Computed values

SrBiFeTiO₆ [R3]
functional: r2SCAN+U
crystal density: 6.65 g/cm³
energy above the convex hull of competing phases: 21 meV per atom

Ag₂CdSnSe₃S [Pc], temperature: 300
functional: Boltzmann equation in the hybrid HSE06
mean phonon thermal conductivity at room temperature from Boltzmann transport with the HSE06 hybrid functional: 1.01 W/(m K)
κ_L along the lowest-κ direction at room temperature (HSE06, BTE): 0.94 W/(m K)
max-to-min anisotropy ratio of the phonon thermal conductivity at room temperature from HSE06 BTE calculations: 1.18
HSE06 mean relative line width of the phonon modes at room temperature from the Peierls-Boltzmann equation: 5.82 %
fractional contribution of the wave-like channel to κ_ph at room temperature (BTE, HSE06 force constants): 10.48 %

4H-tin diselenide
functional: HSE06+D3
calculated E_g^dir: 1.29 eV
crystal density: 6.21 g/cm³
energy above the convex hull of competing phases: -63 meV per atom
expt.: SnSe2 (CdI2 type (C6), P-3m1): smallest direct gap = 1.62 eV (direct transition, optical absorption); SnSe2 (trigonal, P-3m1): density = 6.01 g/cm³

Y₃Ag₄Sn₄ [Immm]
functional: r2SCAN
crystal density: 7.63 g/cm³
energy above the convex hull of competing phases: 2 meV per atom
cohesive energy per atom: 3.90 eV atom⁻¹
DOS(E_F): 0.21 per eV per atom

BaWO₄ (barium tungstate) [P2₁/c]
functional: r2SCANh
high-frequency dielectric constant ε_∞: 3.83
wavenumber of the lowest optical phonon at the Γ point: 32 cm^-1
highest Γ-point phonon frequency including LO–TO splitting: 943 cm^-1

Li₂GeO₃ (lithium metagermanate) [C2/c], temperature: 300
functional: r2SCAN
κ_ph ∥ c (300 K, BTE, r2SCAN): 4.59 W/(m K)

Cd3Te2S [P3m1]
functional: r2SCAN
a-axis lattice thermal conductivity at room temperature (r2SCAN, phonon BTE): 3.65 W/(m K)
κ_ph(300 K) parallel to b from the Peierls–Boltzmann equation at the r²SCAN level: 3.65 W/(m K)
κ_ph ∥ c (300 K, BTE, r2SCAN): 3.52 W/(m K)
r2SCAN BTE mean free path Λ_50 at 50% thermal conductivity accumulation at room temperature: 115.4 nm
isotopically pure average lattice thermal conductivity at room temperature (r2SCAN, BTE): 3.64 W/(m K)
relative weight of four-phonon processes in the scattering of heat-conducting phonons at room temperature (r2SCAN Boltzmann transport): 27.2 %

GeTeO₅ [P2₁]
functional: r2SCAN
crystal density: 4.82 g/cm³
energy above the convex hull of competing phases: 32 meV per atom
cohesive energy per atom: 4.19 eV atom⁻¹

Th₅SiS₄ [Immm]
functional: r2SCAN
RMS Fermi velocity v_F,rms: 5.72 10⁵ m/s
ħω_p,a: 4.62 eV
ω_p,b: 4.61 eV
plasma frequency along the c axis: 4.18 eV

NaCu₅O₂(SeO₃)₂Cl₃ [Pnma]
functional: r2SCAN+U
net magnetic moment μ: 0.00 μ_B/atom

CuCrF₆ [R3̄]
functional: r2SCAN+U
modulus of rigidity: 49 GPa
modulus of elasticity: 114 GPa

BeSiAsP [I2₁2₁2₁]
functional: r2SCAN
bulk elastic modulus: 91 GPa

Ta₃W [Immm]
functional: Ziman's formula (on r2SCAN's electron-phonon coupling, with PBEsol's spin-orbit correction)
(1/ρ)(dρ/dT) of the phonon-limited resistivity at room temperature in r2SCAN with any SOC correction: 0.355 % per K

MoMn2B4 [Immm]
functional: r2SCAN
median-to-maximum ratio of the plasma frequencies along the three principal axes: 0.99
solar absorptivity of a planar surface: 43 %
luminous transmittance in daylight (10 nm film): 21 %
plasmonic quality factor −ε_1/ε_2 at 633 nm: 0.00
power reflection coefficient at 633 nm: 54 %
polarization contrast in reflectance at 633 nm: 11 points

walstromite (BaCa₂Si₃O₉)
functional: HSE06
calculated E_g^dir: 6.58 eV

Mg₃ZnTe₄ [P4̄3m]
functional: HSE06
calculated band gap E_g: 2.77 eV